{"compound": "rhombohedral MgZrO3", "space_group": "R-3", "method": "r2SCAN", "formation energy per atom [eV per atom]": -3.4}